Computed values

crystal, symmetry, theory, remark, excess enthalpy over a mechanical mixture of P4/mmm Cs₂PbSnCl₆ and P4/mmm Cs₂PbSnI₆ [meV per atom]
Cs2PbSnICl5, Pmmm, PET-OMat-S (machine-learned potential), doubtful: the cell and its end members may not have kept one structure, 26.73
Cs₂PbSnI₅Cl, Pmmm, DFT-PBEsol, doubtful: it includes the strain energy of another functional's geometry, 31.23